At the r²SCAN+rVV10 level, a single Cr adatom at a B step (with a triangular microfacet) of Pt(111) (remark: this method missed its lab check on barriers; the slab's magnetism may be an artefact) shows a hop barrier on the terrace at the top of the step of 0.162 eV, a ledge diffusion barrier, hopping at the foot of the step of 0.428 eV, a step-descent barrier by hopping, from the upper step edge of 0.550 eV, an Ehrlich–Schwoebel barrier for hopping (step-descent saddle energy minus terrace saddle energy) of 0.452 eV, an activation energy for step descent via the exchange mechanism, starting at the upper edge of 0.498 eV and a step-edge (Ehrlich–Schwoebel) barrier for interlayer exchange, descent saddle minus terrace saddle of 0.399 eV.